ZnWO4 (P2/c)
functional: r²SCAN+U
relative weight of four-phonon processes in the scattering of heat-conducting phonons at 300 K (r2SCAN+U Boltzmann transport): 7.0 %
gain in phonon thermal conductivity at 300 K with a single isotope per element (r2SCAN with a Hubbard U): 0.63 %

monoclinic Ag2ZnSnTe3S (Cm)
functional: HSE06+D3
net magnetization: 0.00 Bohr magnetons per atom

Sc5S6 (C2/m)
functional: r2SCAN meta-GGA
net magnetization: 0.00 Bohr magnetons per atom

(11-22) hexagonal Ta2Fe3Ga surface (P6_3/mmc)
functional: r2SCAN meta-GGA
γ_surf: 2.63 J/m2